First-principles data

crystal, symmetry, functional, calculated band gap [eV]
chalcopyrite As2BeSi, I-42d, DFT-HSE06, 1.66